Simulation summary

With rMS-RPBEl, we obtain for ordered Zr₀.₅Ti₁.₅Ge in Fmm2, No. 42 (remark: doubtful: it includes the strain energy of another functional's geometry) an energy of mixing from Zr2Ge and Ti2Ge in the I4/mcm structure of 28.36 meV/atom.